Calculated properties

A P_Si center (site 1 of 3) in open-framework Si (Si24) (1-in-36 replacement) was studied in DFT (PBE), where its calculated electronic gap between occupied and empty levels equals 0.000 eV.
A Bi_Pb center in PbAu2 in Fd-3m, No. 227 (1-in-8 replacement) was studied in r2SCAN meta-GGA, where its calculated electronic gap between occupied and empty levels equals 0.000 eV.
Within DFT (PBEsol), a neutral Cd_Hg center in HgCd2SeTe2 in P3m1, No. 156 (supercell of 24 atoms) is found to have a calculated electronic gap between occupied and empty levels of 0.000 eV.
Within DFT (PBE), a neutral In-on-Sb antisite in In3As2Sb in P3m1 (24-atom cell) is found to have a calculated electronic gap between occupied and empty levels of 0.000 eV.
A C_Ge center (site 3 of 4) in ordered Sn0.125Si0.375Ge0.5 in Cm, No. 8 (doped with 6.25% carbon) was studied in DFT (PBEsol), where its calculated electronic gap between occupied and empty levels equals 0.000 eV.
A neutral In_i center in ordered InP0.8Sb0.2 in Cm, No. 8 (supercell of 30 atoms) was studied in optB86b-vdW, where its calculated electronic gap between occupied and empty levels equals 0.000 eV.
A Ge_Al center in GaAl2InSc4N8 in P2/m, No. 10 (1-in-4 replacement) was studied in PW91, where its calculated electronic gap between occupied and empty levels equals 0.000 eV.
A neutral Zn vacancy (site 2 of 2) in MgCd2Zn3O6 in C222 (24-atom cell) was studied in HSEsol, where its calculated electronic gap between occupied and empty levels equals 1.063 eV, its net spin magnetisation per cell equals 2 Bohr magnetons and its maximum site-projected spin moment equals 0.445 Bohr magnetons.
Bi substituting for Sn (next to 4 S and 2 Se) in Sn4S5Se3 in Cm (12.5% Bi) was studied in DFT (PBE), where its calculated electronic gap between occupied and empty levels equals 0.000 eV.
A S_P center (next to 3 Al and 1 P) in ordered Ga0.5Al0.5P in R3m, No. 160 (1-in-14 replacement) was studied in DFT (PBE), where its calculated electronic gap between occupied and empty levels equals 0.000 eV.
Within PBE+D3(BJ), a Se_P center in Al2B2N2AsP in P-6m2, No. 187 (1-in-4 replacement) is found to have a calculated electronic gap between occupied and empty levels of 0.000 eV.
Within PBEsol0, a neutral P-on-Ga antisite in GaAl2PAs2 in Cm (36-atom cell) is found to have a calculated electronic gap between occupied and empty levels of 1.160 eV.
A neutral Te interstitial in Al2CTe in R3m (28-atom cell) was studied in DFT (PBEsol), where its calculated electronic gap between occupied and empty levels equals 0.056 eV.
Within DFT (PBE), a Mg_Cu center in chalcopyrite GaCuSe2 (1-in-8 doping, with -1.6% equibiaxial strain parallel to (001)) is found to have a calculated electronic gap between occupied and empty levels of 0.000 eV.
Within PBE+D3(BJ), a Sb_Se center (site 3 of 4) in ordered In0.25Ga0.75Se in P3m1, No. 156 (1-in-16 replacement) is found to have a calculated electronic gap between occupied and empty levels of 0.000 eV.
Within HSE06 hybrid DFT, a Sb_Sn center (site 2 of 2) in Sn2TiS3Se3 in P3m1, No. 156 (1-in-8 replacement) is found to have a calculated electronic gap between occupied and empty levels of 0.000 eV.
Within HSE06@PBE, a N_O center in α-Ga2O3 in R-3c, No. 167 (doped with 16.7% nitrogen) is found to have a calculated electronic gap between occupied and empty levels of 1.846 eV, a net spin magnetisation per cell of 1 Bohr magnetons and a maximum site-projected spin moment of 0.279 Bohr magnetons.
Within PBE+D3(BJ), Bi5SbTe6 in P3m1, No. 156 is found to have a calculated electronic gap between occupied and empty levels of 0.108 eV.
Within SCAN, a neutral Al_i center in Al5BP6 in Cm, No. 8 (supercell of 36 atoms) is found to have a calculated electronic gap between occupied and empty levels of 0.342 eV.
A neutral Bi vacancy in half-Heusler LiMgBi in F-43m (24-atom cell) was studied in AM05, where its calculated electronic gap between occupied and empty levels equals 0.000 eV.
Within DFT (PBE), a Cl_O center in LaOH in P4/nmm, No. 129 (1-in-8 replacement) is found to have a calculated electronic gap between occupied and empty levels of 0.000 eV.
A Si_C center (site 1 of 2) in graphite (C) in P6_3/mmc, No. 194 (1-in-36 replacement) was studied in rev-vdW-DF2 (remark: doubtful), where its calculated electronic gap between occupied and empty levels equals 0.213 eV.
Within DFT (PBEsol), a neutral V_P center (site 1 of 6) in Ga3InB2P6 in P3m1, No. 156 (supercell of 36 atoms) is found to have a calculated electronic gap between occupied and empty levels of 0.000 eV.
An O_N center (site 4 of 4) in Sn3N4 in P31c, No. 159 (1-in-16 replacement) was studied in PBEsol+D3, where its calculated electronic gap between occupied and empty levels equals 0.000 eV.
A neutral Si interstitial in Si4Ge3Sn in Pm (under +0.75% of biaxial strain in the (100) plane (on the ordered crystal's own axes), 32-atom cell) was studied in DFT (PBEsol), where its calculated electronic gap between occupied and empty levels equals 0.000 eV.
A N_O center (site 1 of 4) in ordered Hf0.5Ti0.5O2 in P2_1/m, No. 11 (1-in-16 replacement) was studied in HSE06 hybrid DFT, where its calculated electronic gap between occupied and empty levels equals 2.413 eV, its net spin magnetisation per cell equals 1 Bohr magnetons and its maximum site-projected spin moment equals 0.631 Bohr magnetons.
A neutral In_Ga center in ordered In0.5Ga0.5As in P3m1, No. 156 (supercell of 36 atoms) was studied in DFT (PBEsol), where its calculated electronic gap between occupied and empty levels equals 0.000 eV.
P substituting for Se in Pb3SnSeTe3 in P4/mmm (1 in 4) was studied in DFT (PBE), where its calculated electronic gap between occupied and empty levels equals 0.000 eV.
A neutral V_Zr center in ordered Zr0.5Ti0.5S2 in P-3m1, No. 164 (+1% biaxial strain in the (0001) plane, 24-atom supercell) was studied in HSE06 hybrid DFT (remark: doubtful: the moment doesn't fit the electron count, so bands are partly filled on this k-mesh), where its calculated electronic gap between occupied and empty levels equals 0.000 eV, its net spin magnetisation per cell equals 1 Bohr magnetons and its maximum site-projected spin moment equals 0.124 Bohr magnetons.
Within DFT (PBEsol), AlGaIn2O4 in P-3m1, No. 164 is found to have a calculated electronic gap between occupied and empty levels of 0.000 eV.
A neutral Ag vacancy in chalcopyrite AgInSe2 in I-42d (32-atom cell) was studied in DFT (PBE), where its calculated electronic gap between occupied and empty levels equals 0.000 eV.
A Sb_Ge center (site 4 of 10) in ordered Ge0.625Si0.375 in P3m1, No. 156 (doped with 10% antimony) was studied in DFT (PBEsol), where its calculated electronic gap between occupied and empty levels equals 0.000 eV.